First-principles data

* MoCl$_{4}$ on Mo$_{3}$Si(110) with Si termination and an Cl precoverage of 7.4 per nm², 1.35 nm² cell: rev-vdW-DF2 (remark: the layer rearranges into a higher form than its reference, and a lower one may exist) d$_{min}$(Mo–Si), adsorbate Mo to surface Si 2.54 Å, shortest Mo_ads–Mo_surf distance 2.79 Å, d$_{min}$(Cl–Mo), adsorbate Cl to surface Mo 2.40 Å, d$_{min}$(Cl–Si), adsorbate Cl to surface Si 2.30 Å, max. Mo-Cl bond length (adsorbate) 2.63 Å
* Mo(PF3)3 adsorbed on Mo/Si-terminated tetragonal MoSi2(110): rev-vdW-DF2 (remark: a ligand is bound by another atom than usual) d$_{min}$(Mo–Si), adsorbate Mo to surface Si 2.36 Å, shortest Mo_ads–Mo_surf distance 2.51 Å, d$_{min}$(P–Mo), adsorbate P to surface Mo 2.32 Å, max. Mo-F bond length (adsorbate) 2.53 Å, max. Mo-P bond length (adsorbate) 3.10 Å, max. F-P bond length (adsorbate) 1.66 Å